Computed values

Within r²SCAN+rVV10+SOC, the (010) surface of Ti3Ru in Cmcm (17.7 Å film) is found to have a work function of 4.24 eV.

The (110) surface of HfCu2In in Fm-3m (8.9 Å film) was studied in LDA, where its work function equals 4.77 eV.

The (11-20) facet of AuCu5Sn6 in P-31m, No. 162 (film thickness 3.6 Å) was studied in HSE06, where its work function equals 4.33 eV.

Within vdW-DF-C09, the (100) facet of Au2Ag in Pnma, No. 62 (film thickness 5.8 Å) (remark: doubtful: the k-mesh, or the interpolation on it, may be too coarse) is found to have a work function of 4.72 eV.

Within r2SCAN, the (100) facet of PtAu4Ag4 in I4/mmm, No. 139 (film thickness 8.5 Å) is found to have a work function of 4.39 eV.

Within r2SCAN, the (100) facet of Ti2Ta5 in I4/mmm, No. 139 (film thickness 8.2 Å) is found to have a work function of 3.61 eV.

The (001) surface of Hf2ZnC in Cmcm (4.5 Å film) was studied in vdW-DF3-opt1, where its work function equals 3.74 eV.

The (101) surface of Ti2Ag in I4/mmm (8.4 Å film) was studied in PBEsol, where its work function equals 3.53 eV.

Within r2SCAN, the (110) surface of TiPdNiAl in F-43m (8.5 Å film) is found to have a work function of 4.26 eV.

Within r²SCAN+rVV10, the (11-20) facet of LaZrNi2Ge2 in P-3m1, No. 164 (film thickness 8.3 Å) is found to have a work function of 3.96 eV.

Within LDA, the (001) facet of Sc2Ge in P4/nmm, No. 129 (film thickness 7.4 Å) is found to have a work function of 3.44 eV.

Within PBEsol, the (101) facet of Ti3MoRu2 in P4/mmm, No. 123 (film thickness 11.6 Å) is found to have a work function of 3.86 eV.

The (100) facet of Ag2CuSbSe4 in I-42m, No. 121 (film thickness 14.3 Å) was studied in r²SCAN+SOC, where its work function equals 5.09 eV.

Within PBEsol, the (100) facet of CaRhIrSn2 in P4/nmm, No. 129 (film thickness 4.4 Å) is found to have a work function of 3.89 eV.

Within HSE06, the (100) surface of ScCo4Sn2Ge4 in I-42m (9.7 Å film) is found to have a work function of 4.58 eV.

Within optB88-vdW, the (101) facet of FeIr3Ga2 in P4/mmm, No. 123 (film thickness 5.7 Å) is found to have a work function of 4.62 eV.

The (100) facet of Mg2In5Bi in Pbam, No. 55 (film thickness 6.8 Å) was studied in r2SCAN (remark: doubtful: the cells may differ in a second way, such as a distortion that only some of them made, so their differences needn't come from the stated change), where its work function equals 4.10 eV.

The (001) facet of La4Ag2O in I4/mmm, No. 139 (film thickness 15.1 Å) was studied in r²SCAN+D4, where its work function equals 2.29 eV.

The (101) facet of Hf3Mn2Pd in P4/mmm, No. 123 (film thickness 9.0 Å) was studied in MS-B86bl, where its work function equals 3.44 eV.

A slab cut parallel to the (100) plane of MgRh2Zn2 (slab thickness of about 14 Å, indexed in the ordered cell, Zn atoms nearest the surface replaced with In) was studied in HSE12s, where its work function equals 4.01 eV.

Within r²SCAN+SOC, the (10-10) facet of HfAu2Al in P63/mmc, No. 194 (film thickness 3.8 Å) is found to have a work function of 4.14 eV.

The (110) facet of Zr2TiNi in P4mm, No. 99 (film thickness 4.4 Å) was studied in AM05, where its work function equals 3.15 eV.

Within HSE06, the (001) surface of Ti2NbSi6 in C222 (19.7 Å film) is found to have a work function of 3.76 eV.

Within PBEsol, the (010) surface of Ga3AlAs2Sb2 in Cm (6.3 Å film) (remark: doubtful) is found to have a work function of 4.86 eV.

A sheet of VMoNbS6 in Cm (2 layers) was studied in r2SCAN (remark: doubtful), where its work function equals 5.96 eV.

The (100) facet of MgScHf in P4/nmm, No. 129 (film thickness 7.9 Å) was studied in BEEF-vdW, where its work function equals 3.44 eV.

The (0001) facet of Zr3NO in R-3, No. 148 (film thickness 15.6 Å) was studied in HISS, where its work function equals 4.19 eV.

Within mBEEF, the (11-20) facet of Ca2NiCu in R3m, No. 160 (film thickness 6.1 Å) is found to have a work function of 3.30 eV.

Within r2SCAN, the (111) facet of Ti6In2N in Fm-3m, No. 225 (film thickness 19.1 Å) is found to have a work function of 4.53 eV.

Within HISS, the (100) facet of HfNb4N5 in I4/m, No. 87 (film thickness 10.5 Å) is found to have a work function of 3.12 eV.

Within HSE12s, the (001) facet of TiPdP in Pnma, No. 62 (film thickness 14.6 Å) is found to have a work function of 3.77 eV.

Within SG4, the (100) facet of TaNb2C3 in P4/nmm, No. 129 (film thickness 6.3 Å) is found to have a work function of 3.95 eV.